First-principles data

[r2SCAN+U] NaLi2Ni2O4 [C2/m, monoclinic]: B0 = 72 GPa
[r²SCAN] Ba3Cu2In2O5Se2 [I4/mmm, tetragonal]: B0 = 84 GPa
[r²SCAN] scheelite-type LuAsO4: B0 = 170 GPa
[r²SCAN] Sc15VRu8Pt8 [F-43m, cubic]: B0 = 161 GPa
[r²SCAN] YHfN2 [P4/mmm, tetragonal]: B0 = 222 GPa
[PBEsol] FeSi-type PtGa: B0 = 194 GPa
[LDA] La2NiC [Cmcm]: B0 = 82 GPa
[r²SCAN] KIrGe [P4/nmm, tetragonal]: B0 = 28 GPa
[r2SCAN+rVV10] Mo3Sb4Te3 [Im-3m, cubic]: B0 = 114 GPa
[r2SCAN+rVV10] K7Ga9S16 [P1, triclinic]: B0 = 34 GPa
[r²SCAN] tetragonal Cu3AsS4: B0 = 82 GPa
[r2SCAN+rVV10] ordered CdSiSb0.5As1.5 [P2221, orthorhombic]: B0 = 65 GPa